First-principles data

Task: estimate the r²SCAN result for the point defect V_Pt^0 in hexagonal TiPtAl (P6_3/mmc) (36-atom cell).
Answer: electronic density of states near the Fermi level (within about 0.4 eV) 0.702 states/eV per atom

Q: What does r²SCAN give for the point defect Hf_Ti^0 in trigonal HfZr2TiN4 (P3m1) (32-atom cell)?
A: The electronic density of states near the Fermi level (within about 0.4 eV) is 0.273 states/eV per atom.

Task: estimate the optB86b-vdW+U result for the (001) surface of Cs2MoO2S2 (C2/c) (13.1 Å film) (remark: doubtful: it includes the strain energy of another functional's geometry).
Answer: specific surface energy 0.24 J m-2

Q: What does HSE06 give for the point defect Pb_Ga in hexagonal LaZrNi4Ga2 (P-6m2) (1 in 8)?
A: The substitutional energy is 1.17 eV.

Task: estimate the r²SCAN result for the (100) monoclinic Nb2CoSi2 surface (C2/m) (8.4 Å film).
Answer: electronic density of states near the Fermi level (within about 0.2 eV) 0.585 states/eV per atom

Task: estimate the vdW-DF-cx result for the point defect V_Ba^0 in tetragonal Ba2AuInO4 (P4/mmm) (32-atom cell) (remark: doubtful: the moment doesn't fit the electron count, so bands are partly filled on this k-mesh).
Answer: total spin moment ms of the cell 1.887 μB and largest on-site spin moment 0.169 μB

Q: What does r²SCAN give for a neutral Cu vacancy in ScHf2NiCu2Al3 (Amm2) (36-atom cell)?
A: The mean radial shift ⟨Δr⟩ of the defect's first neighbours (negative if inward) is 0.011 Å and the largest atomic shift in the host crystal is 0.047 Å.

Task: estimate the PBEsol result for orthorhombic Ni2SnAs (Pmmn).
Answer: lowest q = 0 optical phonon frequency ν_opt (minus sign if imaginary) 74.76 cm⁻¹

Task: estimate the PBEsol result for the (100) tetragonal LaNiBN surface (P4/nmm) (5.6 Å film) (remark: doubtful).
Answer: electronic density of states near the Fermi level (within about 0.2 eV) 0.524 states/eV per atom

Task: estimate the SevenNet-l3i5 (machine-learned potential) result for a neutral S vacancy (site 2 of 3) in La3CdAlS7 (P63) (24-atom cell, from the pure elements).
Answer: energy of formation 2.73 eV

Q: What does B1WC give for rhombohedral Mg2ScBiO6 (R3)?
A: The computed maximum gap around the Fermi energy is 3.436 eV and the computed energy gap between occupied and unoccupied states is 3.436 eV.

Task: estimate the optB88-vdW result for tetragonal NbV5Ni2 (P-4m2).
Answer: electronic density of states near the Fermi level (within about 0.4 eV) 1.341 states/eV per atom

Task: estimate the PBEsol result for the point defect Au_Ru in pyrite-type RuO2 (1 in 16).
Answer: substitutional energy 3.36 eV

Q: What does PET-MAD-S 1.6 (machine-learned potential) give for the point defect V_Zr^0 in trigonal ZrTa3Al2C2 (P3m1) (32-atom cell, from the pure elements)?
A: The energy of formation is 3.92 eV.

Task: estimate the EV93 result for S substituting for P in In3PSb2 (P-3m1) (1 in 4).
Answer: electronic density of states near the Fermi level (within about 0.4 eV) 0.463 states/eV per atom

Task: estimate the PBEsol result for orthorhombic Mo2IrPt5 (Amm2).
Answer: volume 14.9 Å3/atom